DFT results

MnPdNiAu in No. 119, Ag_Ni, site fraction 1/8 by mBEEF (remark: doubtful: a reported test of magnetic order or of stability may not show what is said of it) -> total spin moment ms of the cell 0.604 μ_B
CuAlTe2 in I-42d, Ni substituting for Cu, 1 in 8 by WC -> total spin moment ms of the cell 1 μ_B, highest spin magnetic moment among all atomic sites 0.669 μ_B